Within PBEsol, neutral interstitial Pd (Pd(i)) in LaPd8Cu4 (C2/m) (26-atom cell) is found to have a D(E) averaged from about 0.4 eV below to about 0.4 eV above EF of 0.695 states/eV per atom.

A neutral vacancy on the Cu sublattice (VCu) (site 3 of 5) in Pt4NiCu11 (Fmmm) (32-atom cell, from the pure elements) was studied in SevenNet-0 (machine-learned potential), where its formation energy E_f equals 0.9 eV.

A neutral Ni vacancy (site 4 of 4) in CoPd3Ni4 (Pm) (32-atom cell) was studied in r2SCAN, where its D(E) averaged from about 0.4 eV below to about 0.4 eV above EF equals 0.984 states/eV per atom, its spin polarization near the Fermi level equals -70.68 %, its net spin magnetic moment per cell equals 23.68 Bohr magnetons and its maximum site-projected spin moment equals 2.171 Bohr magnetons.

Sc3RhGaAl2Ge2 (Amm2) was studied in HSE12, where its V/N equals 17 Å³/atom.

Within optB86b-vdW, a Zn dopant on a Cu site (ZnCu) in YCuOSe (P4/nmm) (1 in 8) (remark: doubtful: it includes the strain energy of another functional's geometry) is found to have a ΔE_sub of 1.1 eV.

MnFe7 (I4/mmm) was studied in MEAM (force field) (remark: without LO-TO splitting), where its highest optical phonon frequency at Γ equals 280 1/cm.

a (0 1 0)-oriented PbN3Br surface (Pnma) (8.4 Å film) was studied in HISS, where its E_vac − E_CBM equals 2.9 eV.

Within PBEsol, CrAs2 (Cmc2_1) is found to have a V/N of 15 Å³/atom.

Within PBEsol, Au5AgZn4 (P4/mmm) is found to have a wavenumber of the lowest-lying optical phonon at the Brillouin zone centre (negative if imaginary) of 36.62 1/cm.

Ti3Rh3Pt3CuPd2 (P-1) was studied in HSE06, where its V/N equals 14 Å³/atom.

Bi2Sb4Se3Te6 (P3m1) was studied in r2SCANh, where its theoretical largest spacing between adjacent energy levels near the Fermi level equals 0.537 eV and its theoretical HOMO-LUMO energy gap ΔEHL equals 0.537 eV.

A neutral vacancy on the Ni sublattice (VNi) (site 2 of 3) in TaRhNi2 (Amm2) (32-atom cell) was studied in r2SCAN+SOC, where its D(E) averaged from about 0.4 eV below to about 0.4 eV above EF equals 0.461 states/eV per atom.